| Crystal | Symmetry | Case | Method | Remark | Mean electron mass [m_e] |
|---|---|---|---|---|---|
| SiGeP2O | P21 | +1.5% biaxial strain in the (010) plane, other dimensions held | DFT (PBEsol) | - | 0.40 |
| thortveitite-type In2Ge2O7 | - | - | DFT (PBE) | - | 0.23 |
| GaAl2B3N6 | Cm | under uniaxial strain of -0.75% in the [010] direction | vdW-DF-C09 | - | 0.55 |
| InAl7N8 | P3m1 | (10-10)-plane biaxial strain: -2% | DFT (PBEsol) | - | 0.50 |
| FeOCl-type ZrNBr | - | - | vdW-DF2 | - | 0.53 |
| Pb2STe | C2/m | under uniaxial strain of +3% in the [001] direction | DFT (r2SCAN) | - | 0.15 |
| MgPbO3 | R3c | - | DFT (PBEsol) | - | 0.27 |
| Li8SnO6 | R-3 | - | DFT (PBEsol) | - | 0.61 |
| GeSi3O8 | C2 | (001)-plane biaxial strain: -2% | DFT (PBEsol) | - | 0.59 |
| AlCl3 | C2/m | (001)-plane biaxial strain: +1.2% | DFT (LDA) | doubtful | 1.10 |
| LaTaO4 | Cmc21 | - | r2SCAN+rVV10 | doubtful | 1.18 |
| SrMgS2 | R-3m | - | revPBE | - | 0.44 |
| Ga5P2As2Sb | Cm | (001)-plane biaxial strain: -1.5% | PBEsol+D3(BJ) | - | 0.06 |
| berlinite AlPO4 | - | - | DFT (PBE) | - | 0.52 |
| LiCdF3 | Pm-3m | - | DFT (r2SCAN) | - | 0.53 |
| InGa3Al2N6 | Cm | - | WC | - | 0.20 |